Calculations on AgAu4CoSn6 (P3m1, No. 156) with PET-OMat-S (machine-learned potential) yield an elastic constant C44 of 25.68 GPa, a Poisson's ratio (Hill average) of 0.368, a longitudinal speed of sound in a polycrystal of 3.060 km/s, a transverse speed of sound in a polycrystal of 1.397 km/s and an elastic Debye temperature of 165.9 K. Calculations on Ti2Pt2SiGe (P-4m2) with PET-OMAD-S (machine-learned potential) yield an elastic constant C44 of 81.89 GPa, a Poisson's ratio (Hill average) of 0.327, a longitudinal speed of sound in a polycrystal of 5.099 km/s, a transverse speed of sound in a polycrystal of 2.584 km/s and an elastic Debye temperature of 335.9 K. Calculations on ordered Ta0.5Nb0.5N (P-6m2, No. 187) with MACE-MPA-0 (machine-learned potential) yield an elastic constant C44 of 124.2 GPa, a Poisson's ratio (Hill average) of 0.311, a longitudinal speed of sound in a polycrystal of 7.444 km/s, a transverse speed of sound in a polycrystal of 3.898 km/s and an elastic Debye temperature of 585.2 K. With SevenNet-l3i5 (machine-learned potential), we obtain for AlN5Y4 (R-3m, No. 166) an elastic constant C44 of 95.00 GPa, a Poisson's ratio (Hill average) of 0.302, a longitudinal speed of sound in a polycrystal of 6.962 km/s, a transverse speed of sound in a polycrystal of 3.706 km/s and an elastic Debye temperature of 516.6 K. Calculations on AlGaInP3 (P3m1, No. 156) with GFN1-xTB (tight binding) yield an elastic constant C44 of 28.76 GPa. Calculations on PtS4Sn (P3m1, No. 156) with PET-OMat-S+D3(BJ) (machine-learned potential) yield an elastic constant C44 of 12.73 GPa and a Poisson's ratio (Hill average) of 0.251. Calculations on NaLi2F3 (I4/mmm) with SevenNet-l3i5 (machine-learned potential) yield an elastic constant C44 of 31.81 GPa. Calculations on Mo3N5Zr2 (R-3m, No. 166) with MACE-MPA-0 (machine-learned potential) yield an elastic constant C44 of 107.4 GPa, a Poisson's ratio (Hill average) of 0.379, a longitudinal speed of sound in a polycrystal of 6.323 km/s, a transverse speed of sound in a polycrystal of 2.788 km/s and an elastic Debye temperature of 417.2 K. Calculations on MgNi2Sn (Fm-3m, No. 225) with DFT-PBE yield an elastic constant C44 of 69.71 GPa, a Poisson's ratio (Hill average) of 0.328, a longitudinal speed of sound in a polycrystal of 4.771 km/s, a transverse speed of sound in a polycrystal of 2.415 km/s and an elastic Debye temperature of 325.2 K. Calculations on Au3Cu5In8 (P-3m1) with SevenNet-0 (machine-learned potential) yield an elastic constant C44 of 19.57 GPa, a Poisson's ratio (Hill average) of 0.400, a longitudinal speed of sound in a polycrystal of 3.091 km/s, a transverse speed of sound in a polycrystal of 1.261 km/s and an elastic Debye temperature of 155.0 K. With PET-OMAD-S (machine-learned potential), we obtain for Bi2HfMg (R-3m, No. 166) an elastic constant C44 of 32.47 GPa, a Poisson's ratio (Hill average) of 0.331, a longitudinal speed of sound in a polycrystal of 2.971 km/s, a transverse speed of sound in a polycrystal of 1.494 km/s and an elastic Debye temperature of 167.2 K. Calculations on Co3Ni3Ru2 (P-4m2, No. 115) with PET-OMat-S (machine-learned potential) yield an elastic constant C44 of 135.3 GPa.